DFT results

When interstitial H next to interstitial O in monoclinic ZrO2 (P21/c) (charge 0, spin 1/2, about C1 symmetry, nucleus: Zr with 7 O at 2.04 to 2.30 Å, 2.22 Å from the atom with the most spin) is calculated with DD-PBE0 on HSE06 geometries (remark: this charge is never the stable one), the CQ(⁹¹Zr) is -35.0 MHz and the Voronoi spin population of the atom is -0.011 electrons.